First-principles data

Task: estimate the SevenNet-l3i5 (machine-learned potential) result for Ti2Rh5Co2Al5 in P4mm.
Answer: average volume per atom 13.5 Å³/atom

Task: estimate the DFT-PBE result for HfZrTi2O8 in Cmm2.
Answer: lowest ω<sub>opt</sub>(Γ) (< 0 if imaginary) -78.29 1/cm, mean clamped-ion dielectric constant 6.203 and polarization-averaged long-wavelength refractive index 2.491

Task: estimate the DFT (LDA) result for α2-AlTi<sub>3</sub> ([0001], [1-100] shear strain component = +3.6%).
Answer: strain energy 3.823 meV per atom and shearing stress 2.181 GPa

Q: What does PBE+D3(BJ) give for hexagonal MoReTe<sub>4</sub> in #187?
A: The DOS near E<sub>F</sub> (about ±0.2 eV) is 0.565 states/eV per atom, the spin polarization near the Fermi level is 24.24 % and the largest local magnetic moment (spin contribution) is 0.488 Bohr magnetons.

Task: estimate the DFT-PBE result for cubic W in #225.
Answer: DOS near E<sub>F</sub> (about ±0.2 eV) 1.290 states/eV per atom and average band velocity magnitude at E<sub>F</sub> 4.718 10⁵ m/s

Task: estimate the DFT-PBEsol result for hexagonal In2GaAlO6 in P-6m2 ((0001) biaxial strain, ε∥ = +3.6%, ε⊥ = 0).
Answer: mean nearest-neighbour (NN) spacing 2.003 Å, minimum first-shell coordination distance d<sub>min</sub> of In 2.234 Å and longest In–neighbour distance in the first coordination sphere 2.235 Å

Task: estimate the HSE06@PBE result for monoclinic Al<sub>3</sub>GaIn<sub>2</sub>N<sub>6</sub> in #8 (biaxial ε<sub>∥</sub> = -2.25%, (001) plane).
Answer: calculated energy gap 2.91 eV

Q: What does DFT-PBEsol give for trigonal Ag<sub>2</sub>Au<sub>9</sub>In<sub>3</sub>Ni in #156?
A: The calculated energy gap is 0.00 eV.